Computed values

GGA-PBEsol run on HfZrO4 (P21/m) (remark: doubtful: it includes the strain energy of another functional's geometry) finished: E_form = -3.52 eV/atom